Simulation summary

According to PBEsol, Al₅Ag₂Ni in R3m, No. 160 has a N(E) within ~0.4 eV of EF of 0.430 states/eV per atom.

At the r2SCAN level, Sn_Al (12-fold site) in Al₆Co₅ in C2/m, No. 12 (site fraction 1/18) shows a N(E) within ~0.4 eV of EF of 0.404 states/eV per atom.

According to r2SCAN+rVV10, Ta substituting for Zr in ZrCoSi in Pnma (1 in 8) has a N(E) within ~0.4 eV of EF of 0.635 states/eV per atom.

According to mBEEF, a neutral Sr vacancy (12-fold site) in Sr3Mg2Au4Ga2 in P-3m1 (33-atom cell) has a N(E) within ~0.4 eV of EF of 0.491 states/eV per atom.